First-principles data

DFT-PBEsol predicts that In2AuSb3 (P-3m1) has a N(E) within ~0.2 eV of E$_{F}$ of 0.540 states/eV per atom.
DFT-PBEsol predicts that BP (boron phosphide) (P$\bar{6}$m2) has a N(E) within ~0.2 eV of E$_{F}$ of 0.298 states/eV per atom, an average electron speed at the Fermi level of 15.19 10⁵ m/s and an energy relative to wurtzite of 1213 meV/atom.